formula  case  method  remark  result
reaction Ru(MeCp)* + O* → Ru(cyclo[C(CH2)CHCHCHCH])* + OH* on Ru(0001)  -  harmonic transition-state theory on r2SCAN+rVV10//rev-vdW-DF2  the same calculation in rev-vdW-DF2 missed its lab check on barriers; no saddle was found on the path  base-10 logarithm of the per-site forward rate constant in s⁻¹ at 200 °C and unit coverages -4.0; base-10 logarithm of the per-site forward rate constant in s⁻¹ at 300 °C and unit coverages -1.0; base-10 logarithm of the per-site forward rate constant in s⁻¹ at 400 °C and unit coverages 1.2; lg(k_rev/s⁻¹) at 300 °C, site-normalised, unit coverages 4.4
reaction Mo((CH3)3CN)2(N(CH3)2)2* → Mo((CH3)3CN)2(CH3NCH2)(N(CH3)2)* + H* on Mo(110) precovered with 1.7 N(CH3)2 per nm²  supercell area of 1.75 nm²  harmonic transition-state theory on rev-vdW-DF2  this method missed its lab check on clean surfaces' barriers; may be too fast, as any rise to the separated fragments isn't counted  log10(kf/s⁻¹) at 200 °C 9.0; log10(kf/s⁻¹) at 300 °C 9.7; log10(kf/s⁻¹) at 400 °C 10.2; log10(sr) at 300 °C, with sr the reactive sticking coefficient without blocking by the layer 0.0